(11-20)-oriented ordered Cd<sub>0.4</sub>Zn<sub>0.6</sub>S<sub>0.8</sub>Se<sub>0.2</sub> surface in R3m, 4.0 Å thick by r2SCAN -> E<sub>vac</sub> − E<sub>CBM</sub> 3.44 eV
(110)-oriented Sn<sub>2</sub>F<sub>3</sub>I surface in Cmcm, 12.2 Å thick by PBE -> E<sub>vac</sub> − E<sub>CBM</sub> 2.61 eV
ordered Sn<sub>0.5</sub>Ge<sub>0.5</sub>S<sub>0.5</sub>Se<sub>0.5</sub> in Pmc2<sub>1</sub>, free-standing 2D crystal, 1-layer slab by rev-vdW-DF2 (remark: doubtful) -> E<sub>vac</sub> − E<sub>CBM</sub> 4.01 eV
wurtzite AlP in P63mc, (11-20) surface, 13.5 Å film by PBEsol+D3(BJ) -> E<sub>vac</sub> − E<sub>CBM</sub> 3.89 eV
Ga3Te2Se, sheet by HSE06 -> E<sub>vac</sub> − E<sub>CBM</sub> 3.22 eV
BiYTe<sub>3</sub> in R3m, free-standing 2D crystal, 1-layer slab by PBE (remark: doubtful) -> E<sub>vac</sub> − E<sub>CBM</sub> 4.76 eV
CsCl-type RbI in Pm-3m, (110) surface, 18.5 Å film by PBEsol+D3 -> E<sub>vac</sub> − E<sub>CBM</sub> 1.45 eV [measured: RbI (Fm-3m): electron affinity 1.2 eV]
GeS<sub>2</sub> in P4<sub>2</sub>/nmc, free-standing 2D crystal, 2-layer slab by PBE+D3(BJ) -> E<sub>vac</sub> − E<sub>CBM</sub> 4.38 eV
AgP2 in P21/c, (001) surface, 10.9 Å film by r2SCAN+D4 -> E<sub>vac</sub> − E<sub>CBM</sub> 5.06 eV
SnF4 in I4/mmm, sheet, 1 layer by LDA -> E<sub>vac</sub> − E<sub>CBM</sub> 6.88 eV
(10-10)-oriented BiBaLi surface in P-62m, 14.5 Å thick by HSE06@PBE -> E<sub>vac</sub> − E<sub>CBM</sub> 1.97 eV
Sb<sub>2</sub>Te<sub>3</sub> in R-3m, free-standing 2D crystal, 2-layer slab by PBE+D3(BJ) -> E<sub>vac</sub> − E<sub>CBM</sub> 4.23 eV
(11-20)-oriented AlAuTe<sub>2</sub> surface in R3m, 4.5 Å thick by revPBE+D3(BJ) -> E<sub>vac</sub> − E<sub>CBM</sub> 3.35 eV
(11-20)-oriented SnPbTe<sub>2</sub> surface in R-3m, 8.9 Å thick by SCAN -> E<sub>vac</sub> − E<sub>CBM</sub> 3.89 eV
(111)-oriented cubic SrF<sub>2</sub> surface, 13.2 Å thick by r2SCAN -> E<sub>vac</sub> − E<sub>CBM</sub> 0.87 eV
(11-20)-oriented ZnSiN<sub>2</sub> surface in R3m, 9.1 Å thick by PW91 -> E<sub>vac</sub> − E<sub>CBM</sub> 4.13 eV
ordered InTe<sub>0.5</sub>Se<sub>0.5</sub> in Cm, free-standing 2D crystal, 2-layer slab by r2SCAN+D3(BJ) -> E<sub>vac</sub> − E<sub>CBM</sub> 4.20 eV
Lu<sub>2</sub>O<sub>3</sub>, (0001)-oriented film, approximately 12 Å thick, with S on the outermost O sites by PBE -> E<sub>vac</sub> − E<sub>CBM</sub> 4.90 eV
(110)-oriented sphalerite-type CdTe surface, 4.7 Å thick by revPBE+D3(BJ) -> E<sub>vac</sub> − E<sub>CBM</sub> 3.31 eV [measured: CdTe (F-43m): electron affinity 4.5 eV (300 K)]
(11-20)-oriented ZnLiSb surface in P6<sub>3</sub>mc, 8.7 Å thick by PBE -> E<sub>vac</sub> − E<sub>CBM</sub> 3.26 eV
BAl2As2Sb in Imm2, (100) surface, 5.8 Å film by TPSS -> E<sub>vac</sub> − E<sub>CBM</sub> 5.05 eV
Hf2Sn2S3Se5 in Cm, sheet, 1 layer by PBE+D3(BJ) (remark: doubtful) -> E<sub>vac</sub> − E<sub>CBM</sub> 5.12 eV
ordered Zn<sub>0.25</sub>Cd<sub>0.75</sub>Se in I-42m, free-standing 2D crystal, 1-layer slab by PBE+D3(BJ) -> E<sub>vac</sub> − E<sub>CBM</sub> 4.04 eV
(010)-oriented Ta<sub>2</sub>O<sub>5</sub> surface in Cmmm, 6.5 Å thick by HSE06@PBE -> E<sub>vac</sub> − E<sub>CBM</sub> 3.03 eV [measured: Ta2O5 (phase not stated): electron affinity 3.3 eV]
Nb2O5 in Pmmn, (010) surface, 6.5 Å film by PBEsol -> E<sub>vac</sub> − E<sub>CBM</sub> 4.03 eV [measured: Nb2O5 (phase not stated): electron affinity 4.33 eV]
(010)-oriented ordered Sn<sub>0.5</sub>Si<sub>0.5</sub>O<sub>2</sub> surface in Cmmm, 13.0 Å thick by PBEsol -> E<sub>vac</sub> − E<sub>CBM</sub> 5.98 eV
(010)-oriented ordered Ga<sub>0.6</sub>Al<sub>0.4</sub>As<sub>0.8</sub>Sb<sub>0.2</sub> surface in Imm2, 4.1 Å thick by PBEsol -> E<sub>vac</sub> − E<sub>CBM</sub> 3.71 eV
(11-20)-oriented ordered Sn<sub>0.25</sub>Si<sub>0.75</sub> surface in R3m, H-passivated thin film, t = 4.0 Å by HSEsol -> E<sub>vac</sub> − E<sub>CBM</sub> 2.81 eV
H<sub>2</sub>Al<sub>2</sub>SO<sub>3</sub>, free-standing 2D crystal by PBE (remark: doubtful) -> E<sub>vac</sub> − E<sub>CBM</sub> 1.30 eV
Ge6Si in C2/m, (001) surface, 9.2 Å film, hydrogen-capped by PBE -> E<sub>vac</sub> − E<sub>CBM</sub> 3.65 eV
ilmenite-type MgSnO3 in R-3, (0001) surface, 9.4 Å film by revPBE+D3(BJ) -> E<sub>vac</sub> − E<sub>CBM</sub> 3.16 eV
ordered In<sub>0.5</sub>Ga<sub>0.5</sub>Se in P-3m1, free-standing 2D crystal, 3-layer slab by LDA (remark: doubtful) -> E<sub>vac</sub> − E<sub>CBM</sub> 4.90 eV